* reaction NiCp(NO)* → Ni(Cp)* + NO* on Al/Ni-terminated NiAl(110) precovered with 4.3 C2H5 per nm², simulation cell of 0.94 nm² in the surface plane: rev-vdW-DF2 (remark: the barrier may be too high, as the path starts above the reactants' lowest state; the layer rearranges into a higher form than its reference, and a lower one may exist) Ni-N bond length in the transition state (breaking bond) 2.56 angstrom, magnitude of the imaginary vibrational wavenumber at the saddle point, slab kept rigid 134 cm-1, net QTAIM charge on the adsorbate in the transition state -1.82 e, ΔE_ZPE‡ for the forward reaction -0.05 eV